DFT results

- CaGdAu2 (space group Fm-3m): r2SCAN E_form -0.8 eV/atom
- RaSrZrO4 (space group C2/m): r2SCAN E_form -3.3 eV/atom
- NiTi2Te4 (space group C2/m): PBE E_form -0.6 eV/atom
- K2CrTe2 (space group C2/m): r2SCAN E_form -0.9 eV/atom
- Sr2CdSb2 (space group Cmc21): HSE06 E_form -1.0 eV/atom
- SrGaTaO5 (space group C2/c): r2SCAN atomic volume 14 Å³/atom
- Rb2KSc(BO3)2 (space group P-3m1): r2SCAN density ρ 3.68 g/cc, atomisation energy per atom 5.61 eV/atom
- MgAl2GeO6 (space group R3): r2SCAN density ρ 4.56 g/cc, atomisation energy per atom 5.77 eV/atom
- Zr2CuAl3 (space group R-3m): r2SCAN net magnetization 0.2 μB per atom
- CsLiTe (space group Cmce): r2SCAN E_form -1.2 eV/atom
- MoF5 (space group C2/m): r²SCAN+U density ρ 3.62 g/cc, E_hull (compound itself excluded from the hull) -5 meV atom⁻¹; vs experimental value: density = 3.44 g/cm³ (monoclinic)
- Sm2MnReO6 (space group P21/c): HSE06 E_form -2.6 eV/atom
- PbZr5Te3Se (space group P1), no spin: r2SCAN E_form -0.9 eV/atom
- KMn2SbSe (space group I4mm): r²SCAN+rVV10 E_form -0.7 eV/atom
- ZnMn2Cl6 (space group Pnnm): r²SCAN+U+rVV10 maximum altermagnetic spin splitting 0.41 eV, average altermagnetic spin splitting 0.071 eV, E(lowest non-altermagnetic order) − E(lowest altermagnetic order) 0.2 meV per magnetic atom
- kotoite-type manganese orthoborate: r²SCAN+U shear modulus G 53 GPa, modulus of elasticity 140 GPa